HSE06 predicts that In₃Ga₃Sb₅As (No. 6) has a mean bond length between the Sb site and its 4 nearest neighbours of 2.749 Å.
rev-vdW-DF2 predicts that SbB₃N₄ (No. 8) has a mean bond length between the Sb site and its 4 nearest neighbours of 2.222 Å.
r2SCAN gives SbB₃P₃As (No. 8) a mean bond length between the Sb site and its 4 nearest neighbours of 2.914 Å.
HSE06 predicts that BaMnSb2O8 (C2/m) has a mean bond length between the Sb site and its 4 nearest neighbours of 1.884 Å.
r2SCAN gives AuSnSb (No. 5) a mean bond length between the Sb site and its 4 nearest neighbours of 2.777 Å.
r2SCAN gives In₃Al₂Ga₂Sb₂As₅ (No. 8) a mean bond length between the Sb site and its 4 nearest neighbours of 2.732 Å.
r2SCAN gives In₃Ga₄SbAs₆ (No. 8) a mean bond length between the Sb site and its 4 nearest neighbours of 2.726 Å.
HSE06 gives Ga₂AlSbSe₃ (No. 8) a mean bond length between the Sb site and its 4 nearest neighbours of 2.627 Å.
r2SCAN predicts that In₂Ga₂Sb₃As (No. 6) has a mean bond length between the Sb site and its 4 nearest neighbours of 2.730 Å.
r2SCAN predicts that SbGa₃Se₄Te₂ (No. 8) has a mean bond length between the Sb site and its 4 nearest neighbours of 2.885 Å.